Crystal & System & Functional & Mean bond length ⟨r⟩ of the stretching bonds [angstrom] & Cartesian interatomic force constant along the bond [eV/Å²] \\
\hline
α-cristobalite SiO2(101) with 4.9 single silanols per nm² & band of the symmetric Si-C stretch of CH3 bonded to Si (mixed with the symmetric Si-O stretch of O bonded to two Si; one mode per cell) at the reacting site before the step O-SiMe3* + Si2Cl6 → O-Si(SiCl3)Cl2* + SiMe3Cl (earlier: SiMe3(NMe2) binds at O-H and loses NMe2 as HNMe2; SiCl3 = trichlorosilyl), 1.6 nm² cell & r2SCAN+rVV10 & 1.860 & 15.3 \\